First-principles data

La2NiCuGe2 [P-6m2], Lu substituting for La, 1 in 8
functional: PET-MAD-S 1.6 (machine-learned potential)
substitution energy E_sub: 0.37 eV

orthorhombic Pb₂CdS₃ [Cmcm]
functional: HSE06
calculated Eg: 1.12 eV

monoclinic Bi₃SeS₃ [P2₁/m], Cl on the Se site (Cl_Se), 1 in 4
functional: PBEsol
remark: doubtful
substitution energy E_sub: -0.29 eV

monoclinic BaBOF₃ [P2₁/c], S on the F site (S_F) (site 1 of 3), 1 in 24
functional: PBEsol
remark: doubtful: the cell isn't fully relaxed
net spin magnetic moment per cell: 1 μB
maximum site-projected spin moment: 0.414 μB

tetragonal Zr₃Te(110) [P4/mmm], 10.5 Å film
functional: HISS
vacuum work function: 3.75 eV

NiPt3Cu12 [Im-3m]
functional: PBEsol
volume: 12.0 Å^3/atom

VGe [P213], (001) surface, 4.8 Å film
functional: rMS-RPBEl
remark: doubtful: it includes the strain energy of another functional's geometry
γ_surf: 1.62 J/m^2

orthorhombic Ga₅N₂P₃(100) [Imm2], 5.4 Å film
functional: HSEsol
E_vac − E_CBM: 4.30 eV

hexagonal ScZrSnC(11-20) [P-6m2], 6.7 Å film
functional: r²SCAN
mean NN distance: 2.367 Å
separation of the film's two opposite outermost atomic planes: 4.894 Å
minimum nearest-neighbour distance: 2.118 Å

monoclinic ordered MgHf₀.₅Ti₁.₅O₅ [Cm]
functional: r²SCAN-L
remark: doubtful: it includes the strain energy of another functional's geometry
ΔH_mix relative to MgTi₂O₅ (Cmcm) and MgHf₂O₅ (Cmcm): 12.32 meV atom⁻¹

tetragonal Hf₂ZrNbN₄ [I-4m2]
functional: r²SCAN+SOC
D(E) averaged from about 0.4 eV below to about 0.4 eV above EF: 0.367 states/eV per atom

cubic IrPdCuGa [F-43m]
functional: r²SCAN+SOC
D(E) averaged from about 0.2 eV below to about 0.2 eV above EF: 0.348 states/eV per atom
average Fermi velocity: 5.520 10⁵ m/s

Pb2TeO5 [P-1]
functional: PBEsol
calculated maximum gap around the Fermi energy: 1.373 eV
calculated energy of the lowest unoccupied state relative to the highest occupied state: 1.373 eV

monoclinic SrPd₆In₆ [C2/m]
functional: AM05
D(E) averaged from about 0.4 eV below to about 0.4 eV above EF: 0.484 states/eV per atom

hexagonal EuCuSb [P6₃/mmc], neutral Cu antisite on the Sb site (Cu_Sb), 24-atom cell, from the pure elements
functional: HSE06
remark: doubtful: it includes the strain energy of another functional's geometry
E_form: 2.96 eV

tetragonal Y₅AuCu₄(101) [P4/mmm], 10.2 Å film
functional: HSE06
remark: doubtful: it includes the strain energy of another functional's geometry
γ_surf: 1.33 J/m^2